First-principles data

We ran LAK on r²SCAN geometries on an O atom (bonded to 4 In; 3.52 Å from the defect) at an O vacancy with one H 2.1 Å away (charge -1; as H on metal; the missing O was bonded to 3 In; the metals nearest to the vacant site are In at 1.7 Å, In at 1.8 Å, In at 2.2 Å, In at 3.6 Å and In at 3.9 Å) in amorphous In-Zn mixed oxide with a molar In-to-Zn ratio of 5:1 (remark: such values missed their lab check; a learned potential made the glass; the structure isn't a minimum in HSE06; metals trap two of the electrons, and in HSE06 such forms are almost never as stable as charge +1) and found that its nuclear quadrupole coupling constant C_Q of ¹⁷O is 1.60 MHz.
We ran TASK on r²SCAN+rVV10 geometries on an MFM capacitor at V = 0 (film: Pca21 ZrO2 (001), both electrodes: TiN (111) with Ti termination) (8 cation planes thick, rock-salt TiN strained to fit the film, abrupt single-domain model, polarization counted from cubic fluorite, with 1 O removed for each outermost cation at its top interface, polarized away from the top interface) (remark: not checked against measurements; a band edge is near the Fermi level in r2SCAN+rVV10, so carriers may spill into the film; electrons in the film probably pin an interface's barrier; a band edge is near the Fermi level in r2SCAN+rVV10, so carriers may spill into the film in the reference capacitor; electrons in the film probably pin an interface's barrier in the reference capacitor) and found that its n-type Schottky barrier shift at the top interface with respect to the stoichiometric case is 0.37 eV.
When gaseous B(SH)3 (name: tris(sulfanyl)borane) is calculated with binary-encounter-Bethe (BEB) theory on G0W0 levels//ωB97X-D3(BJ) (remark: not checked against measurements), the electron ionization (EI) cross-section peak energy is 62 eV.
We ran r²SCAN+rVV10 on a single adatom of Mo at a step of type A (square microfacet) on Au(111) (remark: the adatom is metastable, as it's lower once it enters or rearranges the surface) and found that its E(step foot) − E(terrace) is -0.968 eV.
When a short-circuited metal-ferroelectric-metal capacitor with (001)-oriented Pca21 Hf0.5Zr0.5O2 and RuAl(110) electrodes (8 cation planes thick, ordered alloy, CsCl-type RuAl strained to fit the film, abrupt single-domain model, polarization counted from cubic fluorite, with 1 O removed for each outermost cation at its top interface, polarized away from the top interface) is calculated with r²SCAN+rVV10 (remark: the same calculation in HSE06 missed its lab check), the EC − EF at the interface that the polarisation points away from is 1.50 eV, the φBn at the interface where P points from the film into the electrode is 1.77 eV, the depth of the valence-band maximum below the electrode Fermi level (P away from the interface) is 3.13 eV and the depth of the valence-band maximum below the electrode Fermi level (P toward the interface) is 2.87 eV.
When a Wulff-shaped particle of θ (C2/m) Al2O3 (adsorbate-free, bulk and surface energy contributions only) is calculated with r²SCAN on r²SCAN+rVV10 geometries (remark: the same calculation in r2SCAN+rVV10 missed its lab check), the equivalent sphere diameter below which it is more stable than the α (corundum, R-3c) phase (at that phase's density) is 6.4 nm.
When gaseous RuO(HCOO)F3 is calculated with r²SCAN-D4//ωB97X-D3(BJ), the triplet energy relative to the singlet state is 17.3 kJ/mol.
When chd(ads) → cyclo[CH2CHCHCHCHCH](ads) + H(ads) on CH2CHCH2-precovered Rh(111) (3.0 CH2CHCH2 per nm²) (1.01 nm² cell, chd: 1,3-cyclohexadiene) is calculated with rev-vdW-DF2 (remark: this method missed its lab check on clean surfaces' barriers; the barrier may be too high, as the path starts above the reactants' lowest state; the layer rearranges into a higher form than its reference, and a lower one may exist; any barrier to entering the layer is left out), the ETS − E(gas-phase reactant) is -0.96 eV.